crystal; space group; system; theory; lowest Γ-point phonon frequency excluding acoustic modes (imaginary reported as negative) [1/cm]
SnSb2Te4; R-3m, #166; -0.5% [1-100] uniaxial strain; rVV10; 32.88